Simulation summary

[PBEsol+DMFT] Ti3Sb [Pm-3m, No. 221], (111) surface plane, 4.7 Å thick film: largest local d moment surviving at long times in the paramagnet = 0.336 Bohr magnetons, largest instantaneous d-shell magnetic moment = 1.721 Bohr magnetons, mass enhancement factor = 1.323